Calculated properties

Calculations on O6 Pb1 Sb2 (P-31m, #162) ((0001) biaxial strain, ε_∥ = -4.5%, ε_⊥ = 0) with LAK yield a conduction-band effective mass of 0.41 m_0. With DFT-HSE06, we obtain for Al2Ga2S5Se (C2) (-1.5% biaxial strain in the (001) plane) a conduction-band effective mass of 0.47 m_0.